Computed values

compound	space group	method	surface formation energy [J/m²]
trigonal In2Ge3SiS2 (11-20)	P3m1	r2SCAN+rVV10	1.08
hexagonal osmium monoboride (11-20)	P-6m2	r²SCAN	3.57